DFT results

elemental tin (Sn) (Pm3̄n, No. 223) was studied in PBEsol, where its calculated energy gap equals 0.00 eV. When Sn (α (gray tin), Fd-3m) is measured, the band gap is 0.0 eV (zero-gap).

Within HSE06+D3(BJ), C4H5N2O3P (P21/c) is found to have a calculated energy gap of 4.22 eV.

Within evGW@r2SCAN, C₁₄H₄O₁₂ (P1̄, No. 2) is found to have a calculated energy gap of 5.20 eV.

Within HSE06, ordered InGaS₀.₅Te₂.₅ (Cm, No. 8) (+1.5% biaxial strain in the (100) plane) is found to have a calculated energy gap of 0.70 eV.

Within TASK, ordered Hg₀.₂₅Cd₀.₇₅Se₀.₇₅Te₀.₂₅ (P3m1, No. 156) is found to have a calculated energy gap of 0.84 eV.

Within HSE06+D3(BJ), VSn₂Se₆ (C2/m, No. 12) (+3% uniaxial strain along [010], other dimensions held) is found to have a calculated energy gap of 0.00 eV.

Within r2SCAN, NbZr2SiC4 (P3m1) (on the lattice of NbTi2SiC4) is found to have a calculated energy gap of 0.00 eV.

Within HSE06, PdPtSi2S6 (Cm) is found to have a calculated energy gap of 2.34 eV.

Within HSE06+D3, GeI₃ (R3̄, No. 148) (+3% biaxial strain in the (10-10) plane) is found to have a calculated energy gap of 2.95 eV.

Pd4CoIr7 (C2) was studied in WC, where its calculated energy gap equals 0.00 eV.

Within HSE06, Pu₂Rh₂In (P4/mbm, No. 127) (+3% shear strain between [110] and [001]) is found to have a calculated energy gap of 0.00 eV.

SrIn2SnO6 (R-3) was studied in LDA, where its calculated energy gap equals 2.28 eV.